Simulation summary

a-SiO2 with an OH site density of 4.1 sites/nm², bis(ethylcyclopentadienyl)ruthenium adsorbed on a full inhibitor layer of 1,2,4-triazole (bound by triazole + OH* → C2H2N3* + H2O; 3.4 per nm²), supercell area of 1.45 nm² by transition-state theory on ωB97M-V//r2SCAN+rVV10 (remark: not checked against measurements; one patch of a glass that a learned potential made; the slab has a lower form; with estimated vibrations) → Arrhenius parameter Ea of molecular desorption at 250 °C 0.78 eV, lg(k_des/s⁻¹), molecular desorption, T = 150 °C 8.9, lg(k_des/s⁻¹), molecular desorption, T = 250 °C 10.7, lg(k_des/s⁻¹), molecular desorption, T = 350 °C 11.9
Ta2Si [I4/mcm], v_Si defect by r2SCAN (remark: this method missed its lab check on diffusion in compounds) → effective defect formation energy in the stoichiometric compound at 300 °C 2.72 eV
wurtzite AlN with In on 8.33% of the cation sites and La on 8.33% of the cation sites, stress-free, one quasi-random Al40In4La4N48 cell, single domain by PBEsol (remark: not checked against measurements) → piezoelectric stress constant e33 1.53 C m⁻², piezoelectric stress constant e31 -0.61 C m⁻², piezoelectric stress constant e15 -0.49 C m⁻², piezoelectric modulus e31,f of a laterally clamped film -1.15 C m⁻²
diamond cubic Si [Fd-3m], Pt_Si-Sn_Si pair, net magnetization 0 μB (q = +2), 1 μB (q = +1) by HSE06 (remark: such barriers missed their lab check, and real ones can be far lower) → Marcus barrier for conduction-band electron capture by the +2 charge state 1.70 eV, classical hole-capture energy barrier from the crossing of the configuration-coordinate curves, initial charge +1 0.02 eV, Marcus barrier for valence-band hole capture by the +1 charge state 0.02 eV
monoclinic (P21/c) Hf0.5Zr0.5O2 with Lu on 3.12% of the cation sites and Ta on 3.12% of the cation sites, stress-free, one quasi-random Hf15Zr15LuTaO64 cell by r2SCAN (remark: not checked against measurements) → shortest pseudocubic lattice parameter 5.135 angstrom, intermediate pseudocubic lattice parameter 5.203 angstrom, maximum pseudocubic lattice parameter 5.312 angstrom
gas-phase dissociative electron attachment e⁻ + SnCl3(OPh) → SnCl3⁻ + OPh by B2GP-PLYP-D3(BJ)//ωB97X-D3(BJ) (remark: not checked against measurements; spin-contaminated) → reaction threshold energy from thermochemistry at 0 K -1.57 eV
hydroxylated (-111) surface of monoclinic ZrO2, bearing 4.5 bridging OH groups per square nanometre, reaction O-Zr(NEtMe)3* + H2O → O-Zr(NEtMe)2(OH)* + HNEtMe (co-reactant's ligand exchange; following O-H* + Zr(NEtMe)4 → O-Zr(NEtMe)3* + HNEtMe; the grafted Zr is bonded to two O of the surface), surface supercell of 1.33 nm² by transition-state theory on HSE06-D3(BJ)//r2SCAN+rVV10 (remark: r2SCAN+rVV10 missed its lab check on barriers; the barrier may be largely the molecule's release from another site) → lg(k/s⁻¹), adsorbed state → TS, at 400 °C 5.6
SiF3N(CH3)2(a) → N(CH3)2(a) + SiF3(a) at the Si-terminated CoSi2(111) surface by harmonic transition-state theory on RPBE//rev-vdW-DF2 (remark: only an estimate, as no saddle converged; the reactant is unbound in this method, so this means little) → lg(k_fwd/s⁻¹) at 200 °C -3.9, lg(k_fwd/s⁻¹) at 300 °C -1.3, lg(k_fwd/s⁻¹) at 400 °C 0.5